First-principles data

Formula; Symmetry; Method; Result; experimental value
CsBa2SnS4Cl; P2_1/c; DFT-r2SCAN; ΔEf -1.8 eV/atom; -
half-Heusler titanium nickel tin; F-43m; DFT-r2SCAN; calculated smallest direct gap 1.37 eV; -
bct indium; -; PBEsol, Reuss's bound at 300 K, on the crystal relaxed again in that; bulk modulus B0 39 GPa; bulk modulus = 41.1 GPa (tetragonal, 298 K)
otavite (cadmium carbonate); -; HSE06+D3; "c33 108 GPa; c44 37.5 GPa; c66 48.7 GPa"; -